Calculated properties

Formula & Functional & Remark & Result \\
\hline
step in which adsorbed CHCCH and adsorbed O react to give adsorbed CHCC and adsorbed OH on Mo(321) & harmonic transition-state theory on r2SCAN+rVV10//rev-vdW-DF2 & the same calculation in rev-vdW-DF2 missed its lab check on barriers & log10 of the forward rate constant in s⁻¹ (200 °C, per site at unit coverages) -1.1; log10 of the forward rate constant in s⁻¹ (300 °C, per site at unit coverages) 1.4; log10 of the forward rate constant in s⁻¹ (400 °C, per site at unit coverages) 3.1; log10 of the backward rate constant in s⁻¹ (300 °C, per site at unit coverages) 3.5 \\
bond scission of adsorbed CH$_{3}$CH$_{2}$C that gives CH$_{3}$CHC* and H* on ruthenium (0001) & harmonic transition-state theory on RPBE//rev-vdW-DF2 & - & log10 of the forward rate constant in s⁻¹ (200 °C) 8.1; log10 of the forward rate constant in s⁻¹ (300 °C) 8.9; log10 of the forward rate constant in s⁻¹ (400 °C) 9.5; log10 of the backward rate constant in s⁻¹ (300 °C, per site at unit coverages) 8.2 \\